compound	system	theory	remark	vertical level above valence band of GaN (charge +2 to +1) [eV]	relaxation energy after the vertical transition (charge +2 to +1) [eV]	vertical level above valence band of GaN (charge +1 to +2) [eV]	relaxation energy after the vertical transition (charge +1 to +2) [eV]	mass-weighted displacement ΔQ between the charge states (+2/+1) [amu^½ Å]
an N vacancy near the interface of SiO2 on GaN(1-100)	4.4 Å into the GaN from interface 2, at a site bonded to 4 Ga	DFT-HSE06	one site in one model; a metastable level; this method missed its lab check	1.29	0.96	-0.38	0.71	3.8